Calculations on AlN$_3$Sc$_2$ (space group No. 71) with SevenNet-l3i5+D3(BJ) (machine-learned potential) yield a volume per atom of 10.3 Å^3/atom.
Calculations on an isolated sheet of boron nitride (+1.6% biaxial strain in its plane) with PW91 yield an EA of 1.37 eV.
Calculations on dicalcium nitride hydride (space group No. 164) (on the lattice of Ca2NF) with PBE yield a mean nearest-neighbour distance of 2.462 Å and an average H-site bond length (6 nearest neighbors) of 2.692 Å.
With PBE, we obtain for InScSe$_3$ (space group No. 8) a formation energy from the elements of -1.04 eV atom⁻¹.